Crystal  Functional  Remark  Result
amorphous Al56Si44 oxynitride with 44% N  r²SCAN+rVV10  a learned potential made the glass  harmonic specific heat at 100 K 0.200 J g⁻¹ K⁻¹; harmonic specific heat at 150 K 0.364 J g⁻¹ K⁻¹; harmonic specific heat at 200 K 0.512 J g⁻¹ K⁻¹; harmonic specific heat at 250 K 0.639 J g⁻¹ K⁻¹; harmonic specific heat at 300 K 0.742 J g⁻¹ K⁻¹; harmonic specific heat at 400 K 0.892 J g⁻¹ K⁻¹
glassy Ge–As–P–Se (16 at.% Ge, 9 at.% As, 7 at.% P and 68 at.% Se)  r²SCAN+rVV10  a learned potential made the glass  harmonic specific heat at 500 K 0.328 J g⁻¹ K⁻¹; harmonic specific heat at 600 K 0.330 J g⁻¹ K⁻¹
glassy SiAlON (31.8 at.% Si, 9 at.% Al, 23.7 at.% O and 35.5 at.% N)  r²SCAN+rVV10  a learned potential made the glass; this method failed its lab check; its conductivities tend to be low  Allen-Feldman thermal conductivity at 300 K 1.27 W/(m·K); coefficient of thermal diffusivity at 300 K 0.611 mm²/s
glassy aluminum titanium strontium oxide (Ti/(Al+Ti+Sr) = 0.19, Sr/(Al+Ti+Sr) = 0.16)  r²SCAN+rVV10  a learned potential made the glass  harmonic specific heat at 500 K 0.825 J g⁻¹ K⁻¹; harmonic specific heat at 600 K 0.863 J g⁻¹ K⁻¹